DFT results

Compound; Space group; System; Theory; Remark; Result
rhombohedral BaCa6O17V4; R-3m, rhombohedral; positive charge carriers (holes); HSE06 + SOC; The holes are so heavy that they may hop rather than move in bands, which the calculation assumes; "Seebeck coefficient at 600 K (doping 1e+18 per cm³) 784 μV/K; Seebeck coefficient at 600 K (doping 1e+19 per cm³) 586 μV/K; Seebeck coefficient at 600 K (doping 1e+20 per cm³) 387 μV/K; Seebeck coefficient at 600 K (doping 1e+21 per cm³) 181 μV/K"
LiInSiO4; Pnma; electrons; r2SCAN + SOC; -; "Seebeck coefficient at 600 K (doping 1e+18 per cm³) -472 μV/K; Seebeck coefficient at 600 K (doping 1e+19 per cm³) -277 μV/K; Seebeck coefficient at 600 K (doping 1e+20 per cm³) -109 μV/K"
monoclinic As2BRb3; C2/c, monoclinic; free carriers (electrons); r2SCAN + SOC; -; "Seebeck coefficient at 600 K (doping 1e+18 per cm³) -609 μV/K; Seebeck coefficient at 600 K (doping 1e+19 per cm³) -413 μV/K; Seebeck coefficient at 600 K (doping 1e+20 per cm³) -229 μV/K; Seebeck coefficient at 600 K (doping 1e+21 per cm³) -74 μV/K"
tetragonal Ca11O18SSi4; I4/mmm, tetragonal; positive charge carriers (holes); r2SCAN + SOC; -; "Seebeck coefficient at 600 K (doping 1e+18 per cm³) 724 μV/K; Seebeck coefficient at 600 K (doping 1e+19 per cm³) 526 μV/K; Seebeck coefficient at 600 K (doping 1e+20 per cm³) 328 μV/K; Seebeck coefficient at 600 K (doping 1e+21 per cm³) 132 μV/K"